DFT results

crystal	space group	theory	result
BaSr2CoF8	P2/m	r²SCAN+U	minimum Co–F interatomic distance 2.05 Å; minimum Sr–F interatomic distance 2.42 Å; minimum Ba–F interatomic distance 2.56 Å
CaMnGe2O6	C2/c	r²SCAN+U	minimum Ge–O interatomic distance 1.71 Å; minimum Mn–O interatomic distance 2.12 Å; minimum Ca–O interatomic distance 2.34 Å
Zn6Cu2Ni	P-3m1	r²SCAN	minimum Ni–Zn interatomic distance 2.46 Å; minimum Cu–Zn interatomic distance 2.48 Å; Zn–Zn nearest-neighbor distance 2.53 Å
Mg2Rb3H7	I4/mmm	r²SCAN	minimum Mg–H interatomic distance 1.98 Å; minimum Rb–H interatomic distance 2.90 Å
Ag3NaCs2F12	R-3	r²SCAN	minimum Ag–F interatomic distance 1.92 Å; minimum Na–F interatomic distance 2.25 Å; minimum Cs–F interatomic distance 3.08 Å
Rb2Pd4U6Se17	P4/mnc	r²SCAN+rVV10	minimum Pd–Se interatomic distance 2.47 Å; minimum U–Se interatomic distance 2.81 Å; minimum Rb–Se interatomic distance 3.39 Å
Ru2CoCsO8	R-3	r²SCAN+U	minimum Ru–O interatomic distance 1.73 Å; minimum Co–O interatomic distance 2.03 Å; minimum Cs–O interatomic distance 3.14 Å
CeLaLi2F8	I-4	r²SCAN+U	minimum Li–F interatomic distance 1.89 Å; minimum Ce–F interatomic distance 2.38 Å; minimum La–F interatomic distance 2.40 Å
SrIrAgGe	P4/nmm	r²SCAN	minimum Ir–Ge interatomic distance 2.46 Å; Ag–Ag nearest-neighbor distance 2.91 Å; minimum Sr–Ge interatomic distance 3.23 Å
TlPu2O6	P-31m	r²SCAN	minimum Pu–O interatomic distance 2.18 Å; minimum Tl–O interatomic distance 2.33 Å
GaMg2Ca3	Cmmm	r²SCAN	minimum Ca–Ga interatomic distance 3.13 Å; minimum Ca–Mg interatomic distance 3.27 Å
KVC2O6	P-1	r²SCAN+U	minimum C–O interatomic distance 1.27 Å; minimum V–O interatomic distance 1.97 Å; minimum K–O interatomic distance 2.72 Å
Co2ScYGe2	P-3m1	r²SCAN	minimum Co–Ge interatomic distance 2.46 Å; minimum Sc–Co interatomic distance 2.64 Å; minimum Y–Ge interatomic distance 3.05 Å
In3Au2RhMg3	P-62m	r²SCAN	minimum Rh–In interatomic distance 2.70 Å; minimum Au–In interatomic distance 2.82 Å; minimum Mg–Au interatomic distance 2.93 Å
AlCu3Mg2	P63/mmc	r²SCAN	Cu–Cu nearest-neighbor distance 2.46 Å; minimum Cu–Al interatomic distance 2.48 Å; minimum Mg–Cu interatomic distance 2.86 Å
CaPtCd	Pnma	r²SCAN	minimum Pt–Cd interatomic distance 2.76 Å; minimum Ca–Pt interatomic distance 3.05 Å
PuAg6F12	R-3	r²SCAN	minimum Pu–F interatomic distance 2.15 Å; minimum Ag–F interatomic distance 2.22 Å
IrNi14Cr	Amm2	r²SCAN	Ni–Ni nearest-neighbor distance 2.46 Å; minimum Cr–Ir interatomic distance 2.48 Å
Pt3Ni4	R3	r²SCAN	Ni–Ni nearest-neighbor distance 2.56 Å; minimum Ni–Pt interatomic distance 2.56 Å
HfY2CaAs4	P2/m	r²SCAN	minimum Hf–As interatomic distance 2.76 Å; minimum Y–As interatomic distance 2.85 Å; minimum Ca–As interatomic distance 2.87 Å
Pt6ZrY	P4/mmm	r²SCAN	Pt–Pt nearest-neighbor distance 2.82 Å; minimum Zr–Pt interatomic distance 2.82 Å; minimum Y–Pt interatomic distance 2.87 Å
ZnCuLa4	P4/mmm	r²SCAN	minimum La–Cu interatomic distance 3.17 Å; minimum La–Zn interatomic distance 3.21 Å
CoAcF6	C2/m	r²SCAN+U	minimum Co–F interatomic distance 1.85 Å; minimum Ac–F interatomic distance 2.62 Å
Li5SbO4	P21/m	r²SCAN	minimum Li–O interatomic distance 1.87 Å; minimum Sb–O interatomic distance 1.95 Å
Bi2AgSr	I4/mmm	r²SCAN+rVV10	minimum Ag–Bi interatomic distance 2.93 Å; Bi–Bi nearest-neighbor distance 3.32 Å; minimum Sr–Bi interatomic distance 3.42 Å
Zn4Y	Cmcm	r²SCAN	Zn–Zn nearest-neighbor distance 2.40 Å; minimum Y–Zn interatomic distance 3.10 Å
CaMnF4	P4/nbm	r²SCAN+U	minimum Mn–F interatomic distance 2.08 Å; minimum Ca–F interatomic distance 2.34 Å
ZnCu2Ni9	P4/mmm	r²SCAN	minimum Ni–Cu interatomic distance 2.47 Å; Ni–Ni nearest-neighbor distance 2.47 Å; minimum Ni–Zn interatomic distance 2.48 Å
Hf3Y	P63/mmc	r²SCAN	Hf–Hf nearest-neighbor distance 3.15 Å; minimum Y–Hf interatomic distance 3.25 Å
Ni6GeSe2	I4mm	r²SCAN	minimum Ni–Se interatomic distance 2.29 Å; minimum Ni–Ge interatomic distance 2.48 Å; Ni–Ni nearest-neighbor distance 2.49 Å
C16H12O10	P-1	r²SCAN+rVV10	minimum H–O interatomic distance 0.97 Å; minimum C–H interatomic distance 1.08 Å; minimum C–O interatomic distance 1.22 Å; C–C nearest-neighbor distance 1.39 Å
InPd6Zr	P4/mmm	r²SCAN	Pd–Pd nearest-neighbor distance 2.81 Å; minimum Zr–Pd interatomic distance 2.81 Å; minimum Pd–In interatomic distance 2.83 Å